Calculated properties

1. Ni₃PtSi₃Ti (Cmm2, No. 35): PBEsol energy of formation -0.49 eV per atom
2. NZnZr₆ (P1̄, No. 2), Hf at the Zr position (13-fold site), on 1 of 18 sublattice sites: PET-MAD-S 1.6 (machine-learned potential) substitution energy 0.05 eV
3. AuGa₃Ni₄ (P4/mmm, No. 123), neutral vacancy on the Ni sublattice, supercell size: 32 atoms: r2SCAN+rVV10 density of states within about 0.4 eV of the Fermi level 0.465 states/eV per atom
4. silver zinc tin sulfide (I4̄2m, No. 121), Lu at the Ag position, on 1 of 8 sublattice sites: PBEsol calculated gap between filled and empty levels 0.000 eV